DFT results

We ran r2SCAN+rVV10 on I$_4$MgMn (space group #166) and found that its minimum energy separation to the next conduction band for states near the CBM is 0.22 eV and its minimum energy spacing between the highest and second-highest valence bands near the band edge is 0.01 eV.

We ran r²SCAN on S$_2$Se$_4$W$_3$ (space group #187) and found that its minimum energy separation to the next conduction band for states near the CBM is 0.99 eV, its minimum energy spacing between the highest and second-highest valence bands near the band edge is 0.01 eV and its average intralayer effective mass of electrons at the r²SCAN level is 0.30 m_0.

We ran r²SCAN on CsPb2Nb3O10 (space group P4/mmm) and found that its minimum energy separation to the next conduction band for states near the CBM is 0.08 eV, its minimum energy spacing between the highest and second-highest valence bands near the band edge is 0.09 eV, its abs(E$_c$↑ − E$_c$↓) is 0.00 eV and its energy separation between the VBM and the opposite-spin valence band edge is 0.00 eV.